| compound | space group | system | functional | remark | ²⁹Si A-tensor principal component of least magnitude [MHz] | ²⁹Si A-tensor principal component of second-largest magnitude [MHz] | ²⁹Si principal hyperfine coupling constant of largest magnitude [MHz] |
|---|---|---|---|---|---|---|---|
| Si | - | V_Si-B_Si pair, charge 0, spin 1/2, about Cs symmetry, nucleus: Si with 4 Si at 2.36 Å, 5.9 Å from the atom with the most spin, mean of 2 alike | HSE06 | the isotropic part lacks core polarization | -9.70 | -10.1 | -16.0 |
| beta-Si₃N₄ | P6₃/m | P_Si-B_Si pair, charge -1, spin 1/2, about C1 symmetry, nucleus: Si with 4 N at 1.75 to 1.79 Å, 2.52 Å from the atom with the most spin | HSE06 | this charge is never the stable one; the isotropic part lacks core polarization | 7.74 | 8.01 | -23.8 |
| 4H-SiC | P63mc | N on C's site next to a vacancy of Si, 4H polytype, charge -2, spin 1/2, on the hexagonal site of C and the quasi-cubic site of Si, about C1 symmetry, nucleus: Si with 4 C at 1.83 to 1.90 Å, 1.83 Å from the atom with the most spin, the lower in isotropic coupling's size of 2 such | HSE06 | the isotropic part lacks core polarization | 30.7 | 31.4 | 33.8 |